{"compound": "PdNiGeSi", "space_group": "Pm, #6", "system": "at 9 GPa", "method": "r2SCAN+rVV10", "density of states within about 0.4 eV of the Fermi level [states/eV per atom]": 0.253}
{"compound": "HgSbSe2", "space_group": "R-3m, #166", "system": "in the NaSbSe2 lattice", "method": "SevenNet-0 (machine-learned potential)", "elastic constant C11 [GPa]": 56.74, "elastic constant C12 [GPa]": 32.70, "elastic constant C13 [GPa]": 19.39, "elastic constant C33 [GPa]": 23.13, "elastic constant C44 [GPa]": -11.09}
{"compound": "CsRbHfI6", "space_group": "F-43m, #216", "method": "r²SCAN", "theoretical smallest direct gap [eV]": 2.409}
{"compound": "Mn2FeO3", "space_group": "P-3m1, #164", "method": "SevenNet-l3i5 (machine-learned potential)", "bulk modulus [GPa]": 181}
{"compound": "CaYPS", "space_group": "P4/mmm, #123", "method": "r²SCAN", "formation energy [eV/atom]": -2.12}
{"compound": "lunar caustic", "space_group": "R-3c, #167", "system": "in the NaNO3 lattice", "method": "LDA", "theoretical smallest direct gap [eV]": 1.531}
{"compound": "Ba2OsGaO6", "space_group": "Fm-3m", "method": "GGA-PBEsol", "remark": "not the ground state", "lowest optical phonon at the zone centre (negative if imaginary) [cm⁻¹]": 127.8}
{"compound": "WMoN3F3", "space_group": "Cm, #8", "method": "GGA-PBE", "density of states within about 0.2 eV of the Fermi level [states/eV per atom]": 0.395}